Calculated properties

At the r2SCAN level, In replacing Hf next to the O vacancy in monoclinic hafnia [P2₁/c] (charge -1, on the O site with 3 Hf at 2.04 to 2.14 Å, atom: Hf with 6 O at 2.00 to 2.23 Å, 2.2 Å from the defect) shows a ground-state q_Bader(Hf) of 2.53 e and a change in Hf Bader charge relative to the perfect crystal of -0.12 e.
According to r2SCAN, a Hf atom (bonded to 7 O at 2.06 to 2.26 Å; 5.5 Å into the amorphous HfO2 from the electrode's outer plane) in a stack of TiN(001)/amorphous HfO₂/TiN(001) (remark: one small model of the interface; the stack has a lower, rebuilt form) has a net atomic charge of Hf from Bader analysis of the ground state of 2.73 e.
According to r²SCAN on r²SCAN+rVV10 geometries, a Hf atom (bonded to 4 Cl, and to 2 O of the surface) of intact adsorbed HfCl4 on Mo(110), with half a layer of O in threefold hollows (2×1) (coverage 0.89 per nm²) (remark: at best metastable, as a reacted form is lower) has a Bader atomic charge q(Hf) in the electronic ground state of 2.45 e, an atoms-in-molecules (AIM) charge on Hf with the core vacancy present and its charge counted of 2.32 e and an adsorbate Bader electron gain in the core-hole state (overstates charge transfer) of 0.86.
According to r²SCAN on r²SCAN+rVV10 geometries, a Hf atom (in C4H11HfO3; bonded to 3 O, and to 2 O of the surface) of the adsorbed product of the step O-Hf(OEt)3* + H2O → O-Hf(OH)(OEt)2* + EtOH (earlier: Hf(OEt)4 monomer binds at O-H and loses OEt as EtOH) on low-cristobalite SiO₂ (101) facet terminated by single silanols at 4.9/nm² (at a coverage of 0.61/nm²) (remark: the product may have lower forms) has a Bader atomic charge q(Hf) in the electronic ground state of 2.60 e, an atoms-in-molecules (AIM) charge on Hf with the core vacancy present and its charge counted of 2.75 e and an adsorbate Bader electron gain in the core-hole state (overstates charge transfer) of 0.28.
According to r²SCAN on r²SCAN+rVV10 geometries, a Hf atom (bonded to 4 Br, and to N of the surface) of intact adsorbed HfBr4 on β-Si₃N₄(0001) slab terminated by 6.0 NH₂ and 6.0 NH per square nanometer of surface (at a coverage of 0.67/nm²) (remark: less sure, as electrons probably drifted into a level that the hole pulls down) has an atoms-in-molecules (AIM) charge on Hf with the core vacancy present and its charge counted of 2.16 e and an adsorbate Bader electron gain in the core-hole state (overstates charge transfer) of 0.28.
According to r²SCAN+rVV10, Hf adatom on free-standing graphene with a divacancy having 4 edge C atoms substituted by O (at its adsorption site) has a Bader charge on the Hf atom of 2.36 e, a m_Hirshfeld(Hf) of 0.00 μB, a spin moment of the whole cell (N↑ − N↓) of 0 μB, a shortest hafnium–oxygen distance of 1.99 Å and a shortest hafnium–carbon distance of 2.21 Å.
At the r2SCAN level, a vacancy of O in HfZrO4 [Pc] (polar orthorhombic phase, Hf and Zr in alternate (001) planes, charge -2, on the O site with 2 Hf at 2.13 to 2.25 Å and 2 Zr at 2.13 to 2.26 Å, atom: Hf with 6 O at 2.06 to 2.25 Å, 2.1 Å from the defect) (remark: the vacancy's electrons may be shared out unevenly) shows a ground-state q_Bader(Hf) of 2.03 e and a change in Hf Bader charge relative to the perfect crystal of -0.63 e.
According to r²SCAN on r²SCAN+rVV10 geometries, a Hf atom (in Br3Hf; bonded to 3 Br, and to Cl of the surface) of reacted HfBr4 (split into Br3ClHf (with Cl from the slab, with no bond to the surface) and Br (on Si)) on Cl-terminated Si(100)-(2×1) (one Cl per dimer atom) (at a coverage of 0.85/nm²) (remark: other products may be lower) has a Bader atomic charge q(Hf) in the electronic ground state of 2.19 e, an atoms-in-molecules (AIM) charge on Hf with the core vacancy present and its charge counted of 2.10 e and an adsorbate Bader electron gain in the core-hole state (overstates charge transfer) of 0.30.
At the rev-vdW-DF2 level, isolated Hf atom on defective free-standing ML 1H-TaS₂ (one V_S, upper S sublayer) (adsorbed from above) shows a Bader charge on the Hf atom of 1.10 e, a m_Hirshfeld(Hf) of 0.00 μB, a spin moment of the whole cell (N↑ − N↓) of 0 μB, a shortest hafnium–sulfur distance of 2.41 Å and a shortest hafnium–tantalum distance of 2.81 Å.
At the r2SCAN level, Hf on Ru's site at the I1 stacking fault on (0001) in Ru [P63/mmc] shows a Bader charge of Hf at the site nearest the fault plane of 1.62 e, a d_min(Hf–X) at the site nearest the fault plane, X = any neighboring atom of 2.725 Å, a QTAIM charge of Hf at a site remote from the fault of 1.61 e, a distance between Hf and its closest neighboring atom, far from the fault of 2.703 Å and a ΔV_rel at a site remote from the fault plane of 6.3 Å³.
According to r²SCAN on r²SCAN+rVV10 geometries, a Hf atom (in Cl3Hf; bonded to 3 Cl, and to 2 O of the surface) of the adsorbed product of the step O-H* + HfCl4 → O-HfCl3* + HCl on hydroxylated bixbyite Y₂O₃(111) substrate with 3.1 × 10¹⁴ bridging OH groups/cm² (at a coverage of 0.52/nm²) (remark: the product may have lower forms) has a Bader atomic charge q(Hf) in the electronic ground state of 2.40 e, an atoms-in-molecules (AIM) charge on Hf with the core vacancy present and its charge counted of 2.46 e and an adsorbate Bader electron gain in the core-hole state (overstates charge transfer) of 0.53.
At the r2SCAN level, a Hf atom (bonded to 6 O at 2.04 to 2.16 Å; 2.9 Å into the amorphous HfO2 from the electrode's outer plane) in a stack of Pt(111)/a-HfO₂/Pt(111) (remark: one small model of the interface; the stack has a lower, rebuilt form) shows a net atomic charge of Hf from Bader analysis of the ground state of 2.65 e and an on-site electron population difference, core-hole state minus ground state, in bands within ~1 eV of E_F of 0.11.